Computed values

PBE0-D3(BJ)//ωB97X-D3(BJ) gives electron-attachment-induced fragmentation of gaseous Pt(PF$_{3}$) into PF$_{3}$⁻ and a neutral platinum atom (remark: not checked against measurements; includes a large, rough spin-orbit shift; a ground state's spin is unsure) a thermochemical threshold energy at 0 K of 3.10 eV.
ωB97M-V//ωB97X-D3(BJ) predicts that the gas-phase DEA pathway from SeCl(SH) to the fragment anion SH⁻ and its neutral counterpart SeCl (remark: not checked against measurements) has a thermochemical threshold energy at 0 K of 0.08 eV.
ωB97M-V//ωB97X-D3(BJ) predicts that the gas-phase DEA reaction SiCl$_{3}$(OH) + e⁻ → SiCl$_{2}$(OH)⁻ + Cl (remark: not checked against measurements) has a thermochemical threshold energy at 0 K of 2.18 eV.
ωB97M-V//ωB97X-D3(BJ) gives formation of a rearranged RhHCl⁺ ion via e⁻ + RhH$_{2}$Cl → RhHCl⁺ + H + 2e⁻ in the gas phase (remark: not checked against measurements; unsure, as CCSD(T) disagrees; a species has a lower, rearranged form) a thermochemical threshold energy at 0 K of 10.51 eV.
r2SCAN-D4//ωB97X-D3(BJ) predicts that the ionizing collision of an electron with a free CFBr$_{2}$I molecule producing CBr$_{2}$I + F⁺ + 2e has a thermochemical threshold energy at 0 K of 21.78 eV.
B2GP-PLYP-D3(BJ)//ωB97X-D3(BJ) predicts that the gas-phase dissociative electron attachment e⁻ + La(vinyl)Cl2 → La(vinyl)Cl⁻ (rearranged) + Cl (remark: not checked against measurements) has a thermochemical threshold energy at 0 K of 4.50 eV.
CCSD(T)//ωB97X-D3(BJ) gives the gas-phase ion-pair formation e⁻ + RuH(CO)2 → RuH(CO)⁻ + CO⁺ + e⁻ (remark: not checked against measurements; a ground state's spin is unsure) a thermochemical threshold energy at 0 K of 14.45 eV.
r2SCAN-D4//ωB97X-D3(BJ) predicts that the Sb⁻ + F channel of DEA to gaseous SbF (remark: not checked against measurements) has a thermochemical threshold energy at 0 K of 3.13 eV.
ωB97M-V//ωB97X-D3(BJ) gives the As⁻ + N channel of DEA to gaseous AsN (parent molecule: arsenic mononitride) (remark: not checked against measurements) a thermochemical threshold energy at 0 K of 3.86 eV.
CCSD(T)//ωB97X-D3(BJ) predicts that the gas-phase dissociative electron attachment e⁻ + SiMe3(vinyl) → SiMe2(vinyl) + CH3⁻ (remark: not checked against measurements) has a thermochemical threshold energy at 0 K of 3.81 eV.
PBE0-D3(BJ)//ωB97X-D3(BJ) gives the gas-phase dissociative electron attachment e⁻ + Al(nPr)Cl2 → AlCl2 + nPr⁻ (remark: not checked against measurements) a thermochemical threshold energy at 0 K of 3.40 eV.
CCSD(T)//ωB97X-D3(BJ) gives the gas-phase DEA reaction AsClBr + e⁻ → AsCl⁻ + Br (remark: not checked against measurements) a thermochemical threshold energy at 0 K of 1.22 eV.
CCSD(T)//ωB97X-D3(BJ) predicts that the polar dissociation of an isolated IrHCl molecule to IrH⁺ and Cl⁻ by electron impact (remark: not checked against measurements) has a thermochemical threshold energy at 0 K of 8.54 eV.
r2SCAN-D4//ωB97X-D3(BJ) gives the gas-phase dipolar dissociation e⁻ + LaCl$_{3}$(C$_{2}$H$_{4}$) → LaCl$_{3}$⁻ + C$_{2}$H$_{4}$⁺ + e⁻ (remark: not checked against measurements) a thermochemical threshold energy at 0 K of 9.33 eV.
r2SCAN-D4//ωB97X-D3(BJ) gives the gas-phase dissociative ionization e⁻ + GeCl3(NMe2) → GeCl2(NMe2)⁺ + Cl + 2 e⁻ (remark: not checked against measurements) a thermochemical threshold energy at 0 K of 11.12 eV.
PBE0-D3(BJ)//ωB97X-D3(BJ) gives the gas-phase dissociative electron attachment e⁻ + Sn(CH2Ph)Cl3 → SnCl3⁻ + CH2Ph (remark: not checked against measurements) a thermochemical threshold energy at 0 K of -1.69 eV.